DFT results

Pd7Fe2 (space group C2/m, no. 12) | r2SCAN | bulk modulus: 184 GPa
CrFe2Pt4 (space group I4/mmm) | r2SCAN | bulk modulus: 206 GPa
PuBO3 (space group R-3c, no. 167) | r2SCAN (remark: the magnetic order is undecided) | net magnetic moment: 1.0 μB/atom
V5TaTl2O16 (space group Pm, no. 6) | r2SCAN | volume: 14 Å³/atom
HgW2Se2S2 (space group Pm) | r2SCAN | volume: 22 Å³/atom
Sc2O (space group P42/mnm, no. 136) | r2SCAN | density: 3.82 g/cm³ | energy above competing phases: 58 meV/atom | cohesive energy: 5.72 eV/atom | states at Fermi level: 0.71 per eV per atom
NiRhTaTe2 (space group Pnma) | r2SCAN | net magnetic moment: 0.0 μB/atom
Au11PtTa3Ti17C16 (space group P3m1, no. 156) | r2SCAN | volume: 13 Å³/atom
MoTiNa2O6 (space group C2, no. 5), element: Li | the filling of voids (a learned potential's choice of filling) | Li atoms taken up per formula unit: 1
BeZn3Te4 (space group P-43m, no. 215) | r²SCAN+rVV10 | net magnetic moment: 0.0 μB/atom
GaInS2 (space group C2/c, no. 15) | r²SCAN+rVV10 | bulk modulus: 27 GPa
Sb2O3 (space group Pccn) | r2SCAN | density: 5.66 g/cm³ | energy above competing phases: -55 meV/atom | cohesive energy: 4.13 eV/atom; vs experiment: density = 5.67 g/cm³ (valentinite, listed as specific gravity); Sb2O3 (phase not stated): cohesive energy = 4.14 eV per atom (heats of formation)
Pt2IrNi2 (space group P2/m, no. 10) | r2SCAN | density: 17.32 g/cm³ | energy above competing phases: 40 meV/atom | cohesive energy: 5.62 eV/atom | states at Fermi level: 0.99 per eV per atom
TaHfB4 (space group Immm, no. 71) | r2SCAN | shear modulus: 233 GPa | Young's modulus: 549 GPa
Al2MgGeSb4 (space group I-42m, no. 121), H_i defect | r²SCAN+rVV10, against HSE06's band edges | defect's donor level, below the conduction-band bottom: 0.53 eV | defect's acceptor level, above the valence-band top: 0.56 eV | defect's deepest level, from the nearer band edge: 0.53 eV | formation energy of interstitial H⁺ at the valence-band top: 1.17 eV
Hg3SeS2 (space group Cc, no. 9) | r²SCAN+rVV10 | bulk modulus: 59 GPa
FeCoSi2 (space group P21), (100) surface | r2SCAN | surface energy: 2.2 J/m2
Cs2SnSe2S (space group C2/m) | r²SCAN+rVV10 | density: 4.21 g/cm³ | energy above competing phases: 2 meV/atom | cohesive energy: 3.38 eV/atom
W3Ti2N6 (space group P6322, no. 182) | r2SCAN | largest atomic moment: 0.57 μB | magnetisation: 0.00 T | size of the spin polarisation at Fermi level: 0.00 % | lead of parallel spins over the best other order: -9 meV per magnetic atom
In2O2F4 (space group C2/m, no. 12) | G0W0 with spin-orbit coupling | calculated band gap: 4.9 eV
Ca2CdO3 (space group Immm) | r²SCAN+rVV10 | net magnetic moment: 0.0 μB/atom
Al2Mg3O3N2 (space group R3m, no. 160) | HSE06+D3 | calculated band gap: 5.6 eV
Al2InTa (space group I4/mmm, no. 139), (111) surface | r2SCAN | work function: 4.3 eV
Y8Si5 (space group I4/mcm, no. 140) | r2SCAN | shear modulus: 39 GPa | Young's modulus: 98 GPa